Computed values

crystal, space group, method, theoretical energy gap [eV]
rhombohedral Y6TeO12, No. 148, DD-r²SCANH with spin-orbit coupling, 6.03